crystal	symmetry	system	theory	M_tot per cell [μ_B]	maximum site-projected spin moment [μ_B]
pyrite-type GeN2	Pa-3	O substituting for N, 1 in 16	SCAN	1	0.563